Calculated properties

r²SCAN predicts that orthorhombic Nb2IrCu intermetallic (Pmm2, No. 25) has a ρ_calc of 11.88 g/cm^3, a nearest-neighbor distance averaged over all atoms of 2.733 angstrom, a lattice parameter a of 2.821 angstrom, a cell parameter along the b axis of 4.512 angstrom, a lattice parameter c of 4.848 angstrom and an average distance from the Nb site to its 12 nearest neighbors of 2.804 angstrom. GGA-PBEsol predicts that hexagonal Mg3Be intermetallic (P63/mmc, No. 194) has a computed VBM–CBM gap of 0.00 eV.